First-principles data

an O vacancy with added F near the interface of amorphous Al2O3 on amorphous SiO2, 0.6 Å into the amorphous Al2O3 from interface 1 by HSE06 (remark: one site in one model; a lower structure may be missing; includes a wider rearrangement of the stack; an unsure charge correction; not checked against measurements) → E_bind (> 0 if bound) relative to interstitial F 4.7 Å into amorphous SiO2, E_F at VBM (a-Al2O3) 2.41 eV